{"formula": "Ac2CoSi", "sg": "P-6m2", "xc": "r2SCAN+rVV10", "volume [Å³ per atom]": 30}
{"formula": "Li7Ag2As3", "sg": "Cc", "xc": "r2SCAN+rVV10", "volume [Å³ per atom]": 15}